{"formula": "Ti(CH3CH(CH3)O)4 + HCl → Ti(CH3CH(CH3)O)3Cl + CH3CH(CH3)OH (gas phase)", "xc": "ωB97X-D3(BJ)", "reacting Ti-O bond length in reactant 1 [Å]": 1.80, "Mayer's bond order for the reacting titanium-oxygen bond in the first-listed reactant": 0.97, "q_Hirshfeld(Ti) in the first reactant [e]": 0.60, "length of the reacting H–Cl bond in the second reactant [Å]": 1.28, "Mayer bond order in reactant 2 of the H–Cl bond involved in the reaction": 0.99}